Simulation summary

Ge2SiN4 [P21/m], +1.5% isotropic strain within the (001) plane / GGA-PBE / a 8.057 Å / lattice constant b 3.091 Å / lattice parameter c 7.934 Å / theoretical density 4.462 g/cm³ / average nearest-neighbor distance ⟨d_NN⟩ 1.797 Å / shortest Ge nearest-neighbour distance 1.850 Å